Computed values

r2SCAN+D3(BJ)-ATM+SOC run on ScZrRh2 in Fm-3m, Nb substituting for Zr, 1 in 8 finished: substitution energy E_sub = 1.42 eV